DFT results

Compound	Symmetry	Case	Functional	Remark	min. optical phonon freq. at Γ (imag. as negative) [cm-1]
wurtzite indium antimonide	P6_3mc	-0.75% uniaxial deformation along [0001]	DFT-r2SCAN	doubtful: differences from other cells or methods may come from unequal k-meshes, smearings or other settings	30.57
tetragonal Ba2SrNBi	P4/mmm	-	DFT (LDA)	-	-34.38